Simulation summary

Formula  System  Method  Remark  Result
aq. H₂O₂ oxidation of GeF₃-SnH₃ (Ge-Sn bond, GeSn cluster model)  microsolvated by 3 additional H2O, c(etchant) = 1 mol/L, oxidation in multiple steps  ωB97M-V/C-PCM//B3LYP-D4  this method missed its lab check  ΔG for forming the first intermediate, an adduct, from the separate reactants at 25 °C 24.3 kJ/mol; Gibbs energy of the second transition state relative to the separated reactants (Sn-O forms, Ge-Sn breaks and Ge-O breaks, 25 °C) 76.4 kJ/mol; free energy of INT2 (bond broken, no replacement group bound) with respect to the isolated reactants at 25 °C 26.5 kJ/mol; Gibbs energy of the third transition state relative to the separated reactants (Sn-O forms and Sn-O breaks, 25 °C) 47.5 kJ/mol; Gibbs free energy of INT3 relative to separated reactants (bond broken, nothing in its place, 25 °C) 39.4 kJ/mol
Si–O bond hydrolysis of Si(OH)F₂-OH in water  associative mechanism, in pure water, 3 extra water molecules treated explicitly  DLPNO-CCSD(T)/CBS//B3LYP-D4 plus ωB97M-V/SMD solvation  this method missed its lab check  ΔG for forming the first intermediate, an adduct, from the separate reactants at 25 °C 22.2 kJ/mol; ΔG of TS2 vs. separated reactants (H transfer, 25 °C) 38.0 kJ/mol; Gibbs free energy change from the separated reactants to the second intermediate, an adduct, at 25 °C 37.5 kJ/mol; G(TS3, H transfer) − G(isolated reactants) at 25 °C 38.0 kJ/mol; G(INT3, adduct) − G(separated reactants) at 25 °C 23.1 kJ/mol
aq. Br₂ oxidation of Cd(OH)(H₂O)₂-SeH (Cd-Se bond, CdSe cluster model)  microsolvated by 3 additional H2O, c(etchant) = 1 mol/L, oxidation in multiple steps  PBE0-D3(BJ)/SMD//B3LYP-D4  this method missed its lab check; a structure keeps a stray imaginary mode; includes the metal's uptake of water; the metal may hold too few waters  ΔG_INT1 vs. separate reactants (bond unbroken, no new ligand other than H2O on the metal, 25 °C) -59.7 kJ/mol
the aqueous cleavage of the V-O bond of VO(OH)2-OVO(OH)2 (a cluster model of V2O5) by HF2⁻  3 further explicit waters, etchant at 1 mol/L, a path on which the metal first binds the new group  PBE0-D3(BJ)/SMD//B3LYP-D4  this method missed its lab check; includes the metal's uptake of water; the metal may hold too few waters; forms with a further bridge, which can be much lower, were left out  Gibbs free energy of the first intermediate (bond intact, new non-water ligand on the metal) relative to the separated reactants at 25 °C -24.3 kJ/mol; ΔG of the second intermediate vs. separated reactants (bond intact, new ligand other than H2O on the metal, 25 °C) -6.3 kJ/mol; Gibbs energy ΔG at 25 °C of the third intermediate referenced to the separated reactants (uncleaved bond, new ligand other than water at the metal centre) 9.4 kJ/mol
the aqueous cleavage of the Si-H bond of Si(OSiH3)3-H (a cluster model of silicon's native oxide) by OH⁻  3 further explicit waters, etchant at 1 mol/L, associative path  DLPNO-CCSD(T)/CBS//B3LYP-D4 plus ωB97M-V/SMD solvation  this method missed its lab check  ΔG for forming the first intermediate, an adduct, from the separate reactants at 25 °C 10.4 kJ/mol; free energy of intermediate 2, with the bond cleaved and a new group on the centre, relative to the isolated reactants at 25 °C 28.1 kJ/mol
wet-etch scission of the Si-Si bond of the phosphorus-doped silicon model cluster SiF₃-SiH₂PH₂ by OH⁻  associative attack at 1 molar etchant, with 3 more water molecules included explicitly  DLPNO-CCSD(T)/CBS//B3LYP-D4 plus ωB97M-V/SMD solvation  this method missed its lab check  ΔG for forming the first intermediate, an adduct, from the separate reactants at 25 °C -62.1 kJ/mol; G(TS2) − G(separated reactants) for the Si–Si bond-breaking step at 25 °C 8.0 kJ/mol; free energy of intermediate 2, with the bond cleaved and a new group on the centre, relative to the isolated reactants at 25 °C -11.9 kJ/mol; free energy of the product complex with respect to the isolated reactants at 25 °C -176.7 kJ/mol
cleavage of the Al–N bond by aqueous HF₂⁻ in the Al(OH)₂(H₂O)-NHAl(OH)₂(H₂O) cluster model of AlN  3 additional explicit water molecules, 1 M etchant, pathway in which the metal first binds the incoming group  PBE0-D3(BJ)/SMD//B3LYP-D4  this method missed its lab check; includes the metal's uptake of water; the metal may hold too few waters; forms with a further bridge, which can be much lower, were left out  Gibbs free energy of the first intermediate (bond intact, new non-water ligand on the metal) relative to the separated reactants at 25 °C -28.1 kJ/mol; Gibbs free energy of TS2 (Al–F bond formation) relative to the separated reactants at 25 °C -13.4 kJ/mol
cleavage of the Si–N bond of the silicon nitride cluster model SiF₃-N(SiH₃)₂ by HF in aqueous solution  associative attack at 1 molar etchant, with 6 more water molecules included explicitly  PBE0-D3(BJ)/SMD//B3LYP-D4  this method missed its lab check  ΔG for forming the first intermediate, an adduct, from the separate reactants at 25 °C -7.9 kJ/mol; Gibbs free energy of TS2 (Si–O bond formation) relative to the separated reactants at 25 °C 28.1 kJ/mol; Gibbs free energy change from the separated reactants to the second intermediate, an adduct, at 25 °C 23.8 kJ/mol; ΔG‡ of TS3 (step with 2 H transfers) with respect to the separated reactants at 25 °C 22.8 kJ/mol; G(INT3, adduct) − G(separated reactants) at 25 °C -17.7 kJ/mol; free energy of the H-transfer transition state TS4 relative to the isolated reactants at 25 °C -13.0 kJ/mol